First-principles data

ordered Ta₁.₂₅Nb₀.₇₅MnIn (space group I4mm), at 2.5 GPa
functional: r²SCAN
near-Fermi-level density of states (DOS, window half-width ≈ 0.4 eV): 0.633 states/eV per atom

SnPb8Si3 (space group P3m1)
functional: GGA-PBEsol
near-Fermi-level density of states (DOS, window half-width ≈ 0.4 eV): 0.517 states/eV per atom

Y₆Ga₃O₂ (space group I4/mmm)
functional: GGA-PBEsol
near-Fermi-level density of states (DOS, window half-width ≈ 0.4 eV): 0.429 states/eV per atom
Voigt–Reuss–Hill shear modulus: 38.17 GPa
VRH-averaged elastic modulus E: 98.60 GPa
C11: 138.4 GPa
C12: 61.52 GPa
C13: 45.31 GPa

Cr2CdC (space group Cm), spins parallel
functional: r²SCAN
near-Fermi-level density of states (DOS, window half-width ≈ 0.4 eV): 0.633 states/eV per atom
spin polarization near EF: 12.72 %

Ba₃Sr₃Pb₂SbGe₃ (space group C2), -2% biaxial strain in the (010) plane
functional: HSE06
near-Fermi-level density of states (DOS, window half-width ≈ 0.4 eV): 0.418 states/eV per atom

TaW₄ZrN₆ (space group P6̄m2), on the lattice of TaW4MoN6
functional: HSE06
near-Fermi-level density of states (DOS, window half-width ≈ 0.4 eV): 0.321 states/eV per atom

MoCr₂AlC₂ (space group P6₃/mmc)
functional: AM05
near-Fermi-level density of states (DOS, window half-width ≈ 0.4 eV): 0.771 states/eV per atom
spin polarization near EF: 4.24 %
highest spin moment of any atom: 1.149 Bohr magnetons

Cr₃WTi₂C₆ (space group C2/m), -3% uniaxial strain along [010]
functional: r²SCAN
near-Fermi-level density of states (DOS, window half-width ≈ 0.4 eV): 0.405 states/eV per atom
spin polarization near EF: 39.16 %
highest spin moment of any atom: 2.248 Bohr magnetons
strain-induced change in total energy: 12.41 meV per atom
uniaxial stress (+ tensile, − compressive): -13.78 GPa

pyrochlore PbSnO₃, at 6 GPa
functional: LDA
near-Fermi-level density of states (DOS, window half-width ≈ 0.4 eV): 0.453 states/eV per atom

Mn₃Pd₇ (space group C2/m), no spin
functional: BEEF-vdW
near-Fermi-level density of states (DOS, window half-width ≈ 0.4 eV): 1.689 states/eV per atom

Ba₅V₅O₁₄ (space group P3̄m1), at 4 GPa
functional: r²SCAN
near-Fermi-level density of states (DOS, window half-width ≈ 0.4 eV): 0.264 states/eV per atom
spin polarization near EF: 95.99 %
highest spin moment of any atom: 1.974 Bohr magnetons

ordered SnTaS₂.₅Se₁.₅ (space group P3m1), at 3 GPa
functional: SG4
near-Fermi-level density of states (DOS, window half-width ≈ 0.4 eV): 0.311 states/eV per atom

Ni3P (space group I-4), +1.2% uniaxial strain along [001]
functional: MS2
near-Fermi-level density of states (DOS, window half-width ≈ 0.4 eV): 0.633 states/eV per atom

MgVF₆ (space group P4/mmm), P4/mmm order with 33% unlike pairs
functional: r²SCAN
near-Fermi-level density of states (DOS, window half-width ≈ 0.4 eV): 0.348 states/eV per atom
highest spin moment of any atom: 1.110 Bohr magnetons
energy per atom referenced to the Fm3̄m atomic arrangement: 148.8 meV per atom

V2S5 (space group P21/m)
functional: rev-vdW-DF2
near-Fermi-level density of states (DOS, window half-width ≈ 0.4 eV): 0.254 states/eV per atom

WAlO₄ (space group P4̄2₁m)
functional: GGA-PBEsol
near-Fermi-level density of states (DOS, window half-width ≈ 0.4 eV): 0.562 states/eV per atom
energy per atom referenced to the Cmmm atomic arrangement: 92.56 meV per atom

Sc₆Zr₃SO₂ (space group C2/m), +4.5% shear strain between [001] and [010]
functional: AM05
near-Fermi-level density of states (DOS, window half-width ≈ 0.4 eV): 0.967 states/eV per atom

Hf₂TiIrO₈ (space group C2/m)
functional: MGGAC
near-Fermi-level density of states (DOS, window half-width ≈ 0.4 eV): 0.089 states/eV per atom
spin polarization near EF: -71.99 %
highest spin moment of any atom: 0.698 Bohr magnetons

Fe₂TlTe₃ (space group Cmcm), spins up-down-up-down
functional: GGA-PBEsol
near-Fermi-level density of states (DOS, window half-width ≈ 0.4 eV): 0.658 states/eV per atom
highest spin moment of any atom: 2.051 Bohr magnetons
total energy with respect to the ferromagnetically initialised state: -19.03 meV per Fe atom

La₃ScTi₅Ga₆ (space group F222)
functional: GGA-PBEsol
near-Fermi-level density of states (DOS, window half-width ≈ 0.4 eV): 1.115 states/eV per atom
spin polarization near EF: 4.75 %
highest spin moment of any atom: 0.672 Bohr magnetons

Cu₃AgAl₃ (space group R3)
functional: vdW-DF2
near-Fermi-level density of states (DOS, window half-width ≈ 0.4 eV): 0.311 states/eV per atom

HfVSe₃Te (space group Pm), on the lattice of HfTaSe3Te
functional: r2SCAN+rVV10
near-Fermi-level density of states (DOS, window half-width ≈ 0.4 eV): 0.409 states/eV per atom
spin polarization near EF: 63.72 %
highest spin moment of any atom: 1.661 Bohr magnetons

ordered Ba₁.₅Sr₀.₅NiBiO₆ (space group P4̄m2)
functional: GGA-PBEsol
near-Fermi-level density of states (DOS, window half-width ≈ 0.4 eV): 0.588 states/eV per atom

Ni₃AuSn₂ (space group P6₃/mmc)
functional: vdW-DF-cx
remark: doubtful
near-Fermi-level density of states (DOS, window half-width ≈ 0.4 eV): 0.540 states/eV per atom